Simulation summary

AgHg2InS4 (Cm) / GGA-PBEsol / incompressibility: 57 GPa
PtPd2Cu (P4/mmm) / HSEsol / incompressibility: 212 GPa
TiTa2Ge6 (C222) / GGA-PBEsol / incompressibility: 155 GPa
Sr2IrCuC (P4/mmm) / GGA-PBEsol / incompressibility: 71 GPa
MgThIBr5 (Cm) / HSE06+D3(BJ) / incompressibility: 13 GPa
CoPt3 (I4/mmm) / EAM (force field) / incompressibility: 286 GPa
CaMoSe4 (I41/a) / PET-OMat-S (machine-learned potential) / incompressibility: 32 GPa
In2Al3As4P (R3m) / GGA-PBEsol / incompressibility: 67 GPa
CuHg2GaSe3S (P1) / PET-OMAD-S (machine-learned potential) / incompressibility: 60 GPa
Y2Ir3Zn (R-3m) / MACE-MPA-0 (machine-learned potential) / incompressibility: 156 GPa
Sr2RuN2 (I4/mmm) / GGA-PBEsol / incompressibility: 73 GPa
SnPb3S2Se2 (Cm) / GGA-PBEsol / incompressibility: 55 GPa